First-principles data

## FePdNi [Imm2, orthorhombic]
rMS-RPBEl results
mean density of states in a window of roughly ±0.2 eV centred on E_F: 0.615 states/eV per atom
avg. Fermi velocity v_F: 4.300 10⁵ m/s
spin polarization near E_F: -54.40 %
maximum spin magnetic moment on a single atom: 3.065 μ_B

## CoPt6Mn5 [Cmmm, orthorhombic]
GGA-PBEsol results
ρ: 14.92 g/cm3
nearest-neighbor distance averaged over all atoms: 2.638 Å
a-axis length: 3.930 Å
cell parameter along the b axis: 11.77 Å
c-axis lattice parameter: 7.237 Å
mean Mn-site bond distance (CN = 12): 2.711 Å

## PbIn2SnO6 [R-3]
HLE17 results
electron effective mass: 0.33 m₀

## Zn4S2SeTe [P4/mmm, tetragonal]
GGA-PBEsol results
formation energy from the elements: -0.34 eV per atom

## C20H12As4S4 [C2/c, monoclinic]
PET-MAD-S 1.6+D3(BJ) (machine-learned potential) results
min. optical phonon freq. at Γ (imag. as negative): 15.09 1/cm

## B2PAs [I-42d, tetragonal], +0.8% axial strain in the [001] direction
DD-RSH-CAM results
theoretical lowest direct bandgap: 2.088 eV

## PbZn2O3 [Immm, orthorhombic]
r²SCAN results
electron effective mass: 0.86 m₀

## silicon carbide [I-4, tetragonal]
GGA-PBEsol results
bulk modulus B_0: 198 GPa
lab value: SiC (phase not stated): bulk modulus 227 GPa

## Ru2CoPt4Ag [P4/mmm, tetragonal]
HSE results
remark: doubtful
atomic volume: 15.1 Å³ per atom

## Si2H2Cl4 [P21/c, monoclinic]
HISS results
electron effective mass: 1.54 m₀

## Ti5CrMn6 [Immm, orthorhombic]
r²SCAN results
d_max from Mn to its first coordination shell: 3.063 Å

## bronze-phase titanium dioxide, +6.75% [001]/[010] shear strain
DFT-LDA results
theoretical lowest direct bandgap: 2.938 eV
lab value: unstrained TiO2 (anatase, I41/amd): smallest direct gap 3.5 eV